Calculated properties

Crystal & Space group & Method & VBM offset between the two spin channels [eV] & Energy of the other spin channel's band edge above the conduction band minimum [eV] \\
\hline
V3O5F & Pmn21 & r²SCAN+U & 1.65 & 1.26 \\
Ba2MnIrO6 & Fm-3m & r²SCAN+U & 0.53 & 2.51 \\